Calculated properties

* Sr2BiNbO6 (Pmm2), at 8 GPa: GGA-PBEsol (remark: doubtful) electron effective mass m* 1.36 mₑ
* Ga1 N2 Sc1 (R-3m): GGA-PBE electron effective mass m* 0.52 mₑ
* O8 Si3 Sn1 (C2): GGA-PBEsol (remark: doubtful) electron effective mass m* 0.75 mₑ
* K2 O6 Ta1 V1 (Amm2), (001) biaxial strain, ε = -0.75%: GGA-PBEsol electron effective mass m* 0.75 mₑ
* SnO2 (I4/m): GGA-PBE electron effective mass m* 0.30 mₑ; vs expt.: SnO2 (P42/mnm): electron mass = 0.3 m_e (density-of-states)
* calcium sulfide (Fm-3m), lattice parameters set to CaSe values: r²SCAN electron effective mass m* 0.47 mₑ
* Al2 Ga1 In1 O6 (R3), (0001) biaxial strain, ε = +1.2%: WC electron effective mass m* 0.27 mₑ
* tin carbide (P63mc): GLLB-SC electron effective mass m* 0.08 mₑ
* Al4 As3 P1 (Pmm2), (001) biaxial strain, ε = -0.8%: r²SCAN electron effective mass m* 0.30 mₑ
* Cs2 Te3 (Cmc21), [100]–[010] shear strain: +1.5%: r²SCAN electron effective mass m* 0.43 mₑ
* thallium chloride (Pm-3m): r²SCAN electron effective mass m* 0.25 mₑ; vs expt.: electron mass = 0.56 m_e (CsCl structure, polaron mass, R point)
* K2SnBr6 (P21/c), -1.5% biaxial strain in the (001) plane: r2SCAN+rVV10 electron effective mass m* 0.62 mₑ
* silica (Pccn), (100) biaxial strain, ε = +2%: optB88-vdW electron effective mass m* 0.54 mₑ; vs expt.: SiO2 (amorphous): electron mass = 0.5 m_e (film, tunnelling effective mass, thermally grown thin oxide, Fowler-Nordheim tunnelling)
* Co4 In1 Li1 Se8 (F-43m): r²SCAN electron effective mass m* 0.33 mₑ
* Ca1 N2 Zn2 (P-3m1): LDA electron effective mass m* 0.10 mₑ
* In1 La1 O4 Sr1 (I4mm): GGA-PBEsol electron effective mass m* 0.70 mₑ
* GeSSe (P3m1): r2SCAN+rVV10 electron effective mass m* 0.39 mₑ
* Ba2 La1 Nb1 O6 (C2/m), (100) biaxial strain, ε = -1%: PW91 electron effective mass m* 0.76 mₑ
* C8 Si7 Zr1 (P3m1): GGA-PBE electron effective mass m* 0.95 mₑ
* bulk Janus 3R-MoSSe: PBE+D3(BJ) electron effective mass m* 0.57 mₑ
* perovskite YGaO3 (Pnma): GGA-PBEsol electron effective mass m* 0.46 mₑ
* Cd1 Pb1 S4 Sn2 (C2/m), (100) biaxial strain, ε = -0.75%: LDA (remark: doubtful: the gap is so narrow that the bands may be inverted) electron effective mass m* 0.23 mₑ
* Ba1 Ca1 Mo1 O8 W1 (I-4): r²SCAN electron effective mass m* 2.48 mₑ
* SnPt2S2Te3Se, sheet, +2.4% uniaxial strain along a shortest lattice vector: GGA-PBEsol (remark: doubtful) electron effective mass m* 0.95 mₑ